Crystal; Symmetry; Functional; Formation energy from the elements [eV/atom]
HfNiBi; F4̄3m, #216; r²SCAN; -0.23
Fe₄CoAl₂; I4/mmm, #139; r²SCAN; -0.21